Formula & Space group & Theory & Result \\
\hline
O$_3$SnZr & R-3 & r2SCAN+rVV10 shifted to the HSE06 gap & n$_o$(589 nm) 2.27; refractive index n$_c$ at 589 nm 2.11 \\
CrGa$_3$V$_{12}$ & Pmmm & DFT (r2SCAN) & electron occupation of the 4p subshell per gallium atom 2.7; normalized first moment of the occupied Ga 4p projected density of states about E$_F$ -2.90 eV \\
Ca$_3$Ga$_3$In & C2/m & DFT (r2SCAN) & absorptive part of the interband relative permittivity at 3 eV 12; absorptive part of the interband relative permittivity at 5 eV 5.4 \\
CoLa$_2$Ni & Amm2 & DFT (r2SCAN) & formation energy from the elements -0.08 eV per atom \\
Sn3Se4 & R-3m & r2SCAN+rVV10 & density of states at the Fermi level 0.35 per eV per atom \\
Co3NiGa4 & P4/mmm & DFT (r2SCAN) & V$_{zz}$ at the Ni nucleus -0.63 ×10²¹ V/m²; nickel electric field gradient (EFG) asymmetry parameter 0.60; magnitude of the Ni quadrupole coupling constant 2.46 MHz; max. NQR freq. (Ni) 1.30 MHz \\
F$_6$Li$_2$Ru & P4$_2$/mnm & DFT (r2SCAN) & magnetization M 0.00 μB/atom \\
B$_2$Ni$_8$PtSi$_4$ & I-42m & DFT (r2SCAN) & volume 10.5 Å³ per atom \\